Task: estimate the GAM result for neutral antisite Ga on the Se sublattice (site 5 of 8) in Al₄Ga₃InSe₈ (space group P3m1) (48-atom cell, μ_i = μ_i(pure element)) (remark: doubtful: it includes the strain energy of another functional's geometry).
Answer: E_f 3.03 eV

Task: estimate the HSE06 result for the neutral Ni vacancy (8-fold site) in Ni₅Ge₃ (space group P6₃/mcm) (supercell size: 32 atoms, chemical potential limit: Ni-rich) (remark: doubtful: it includes the strain energy of another functional's geometry).
Answer: E_f 0.69 eV

Task: estimate the optB88-vdW result for neutral antisite Nb on the As sublattice in NbTiCAs (space group P3̄m1) (32-atom cell, μ_i = μ_i(pure element)) (remark: doubtful: it includes the strain energy of another functional's geometry).
Answer: E_f 3.79 eV

Q: What does r2SCAN give for a neutral O interstitial in TaPO₅ (space group P4/nmm) (28-atom cell, μ_i = μ_i(pure element))?
A: The E_f is 1.89 eV.

Q: What does r2SCAN give for a neutral Cu vacancy in RhCuZn6 (space group Pmm2) (32-atom cell, from the pure elements)?
A: The E_f is 0.62 eV.

Q: What does PET-MAD-S 1.6 (machine-learned potential) give for the neutral Si vacancy in Hg₂SiS₄ (space group I4̄) (35-atom cell, μ_i = μ_i(pure element))?
A: The E_f is 4.21 eV.

Q: What does HSE06 give for neutral antisite Pb on the Sn sublattice in Sn₂Pb₃SSe₄ (space group I4/mmm) (30-atom cell, μ_i = μ_i(pure element)) (remark: doubtful: the cells may differ in a second way, such as a distortion that only some of them made, so their differences needn't come from the stated change)?
A: The E_f is -0.48 eV.

Q: What does PBEsol give for the neutral In vacancy in InSc₂N₃ (space group P4/mmm) (48-atom cell, μ_i = μ_i(pure element))?
A: The E_f is 4.37 eV.

Q: What does SevenNet-l3i5 (machine-learned potential) give for a neutral O interstitial in SrMgInAl2 (space group Imm2) (25-atom cell, from the pure elements)?
A: The E_f is -3.70 eV.

Task: estimate the r2SCAN+SOC result for the neutral Mo vacancy (site 5 of 5) in PtMo₁₂Si₃ (space group Pmmm) (32-atom cell, μ_i = μ_i(pure element)) (remark: doubtful: it includes the strain energy of another functional's geometry).
Answer: E_f 2.67 eV

Task: estimate the PBEsol result for the neutral Sc vacancy (site 2 of 2) in CuSc₄C₂Sb (space group P6̄m2) (32-atom cell, μ_i = μ_i(pure element)).
Answer: E_f 3.65 eV

Task: estimate the r2SCAN+D3(BJ) result for the neutral Zr vacancy in ZrCuI₆ (space group C2) (32-atom cell, μ_i = μ_i(pure element)).
Answer: E_f 7.13 eV